{"formula": "HfGeO4", "sg": "P-42_1m", "case": "(100) face, 6.9-Å-thick slab", "xc": "DFT-LDA", "ionisation energy [eV]": 7.72}
{"formula": "NaO2Cl", "sg": "C2/c", "case": "(100) face, 11.6-Å-thick slab", "xc": "DFT-LDA", "ionisation energy [eV]": 5.34}
{"formula": "Fr2Se", "sg": "Fm-3m", "case": "(110) surface, 11.9 Å film", "xc": "HSE06 hybrid DFT", "ionisation energy [eV]": 3.45}
{"formula": "IrBiSe", "sg": "P2_13", "case": "(001) face, 12.6-Å-thick slab", "xc": "mTASK", "ionisation energy [eV]": 4.42}
{"formula": "Sn3Ge3S4Se8", "case": "freestanding sheet", "xc": "GGA-PBEsol", "ionisation energy [eV]": 5.83}
{"formula": "YAlN2", "sg": "Pna21", "case": "(010) surface, 10.5 Å film", "xc": "r2SCAN+D3(BJ)-ATM", "ionisation energy [eV]": 4.02}
{"formula": "Sc2Bi2Sb2Te9", "case": "freestanding sheet", "xc": "HSE06 hybrid DFT", "ionisation energy [eV]": 5.46}
{"formula": "ZrSn2S5Se", "sg": "Cm", "case": "freestanding sheet, 2-layer", "xc": "HISS", "ionisation energy [eV]": 7.16}
{"formula": "ZrPtSSe3", "sg": "Pm", "case": "freestanding sheet, 2-layer", "xc": "HSE06+D3", "remark": "doubtful", "ionisation energy [eV]": 5.69}
{"formula": "InGa2As2Sb", "sg": "I-4m2", "case": "(100) face, 10.5-Å-thick slab", "xc": "HSE06 hybrid DFT", "ionisation energy [eV]": 4.98}
{"formula": "Mg3BN3", "sg": "P4/mmm", "case": "(110) face, 6.5-Å-thick slab", "xc": "GGA-PBEsol", "ionisation energy [eV]": 3.91}
{"formula": "Pb2CdSTe2", "sg": "P-3m1", "case": "(11-20) face, 10.8-Å-thick slab", "xc": "HSEsol", "ionisation energy [eV]": 5.11}
{"formula": "Rb2Te5", "sg": "C2/m", "case": "(001) face, 5.1-Å-thick slab", "xc": "GGA-PBEsol", "ionisation energy [eV]": 3.36}
{"formula": "SiTe", "sg": "C2", "case": "freestanding sheet, 1L nanosheet", "xc": "rVV10", "ionisation energy [eV]": 4.39}
{"formula": "ordered Hf0.75Zr0.25S0.5Se1.5", "case": "freestanding sheet", "xc": "r2SCAN+rVV10", "ionisation energy [eV]": 6.04}
{"formula": "ordered AlP0.2Sb0.8", "sg": "R3m", "case": "(11-20) face, 4.3-Å-thick slab", "xc": "HISS", "ionisation energy [eV]": 5.98}